DFT results

Compound & System & Theory & Remark & Result \\
\hline
non-crystalline InGaZnO₄ formed by cooling at 270 kelvin per picosecond & O atom (of a hydroxyl; neighbours Zn at 1.97 Å (which has 4 O), In at 2.29 Å (6 O), In at 2.50 Å (6 O); H at 0.987 Å; 0.99 Å from the defect) at interstitial H (charge -1; as a hydroxyl; nearest metals Zn at 2.2 Å, Zn at 2.3 Å, In at 2.5 Å, In at 2.6 Å and In at 2.7 Å) & HSE06 ΔSCF on r2SCAN geometries & a learned potential made the glass; metals trap two of the electrons, and in HSE06 such forms are almost never as stable as charge +1; includes a lasting rearrangement of the glass; without the cell's charged background, about 0.2 eV higher per unit of positive charge & O 1s chemical shift in binding energy, referenced to the average of all O sites in the defect-free film 1.08 eV \\
alpha-quartz SiO₂ & Si-site Hf (Hf_Si), charge 0, atom: O with 2 Si at 1.62 to 1.63 Å, 3.4 Å from the defect & r2SCAN ΔSCF & such values missed their lab check & O 1s core-level shift relative to the perfect crystal 0.09 eV; initial-state contribution to the O 1s core-level shift relative to the perfect crystal 0.17 eV; core-hole screening component of the oxygen 1s XPS chemical shift vs. the defect-free crystal -0.08 eV \\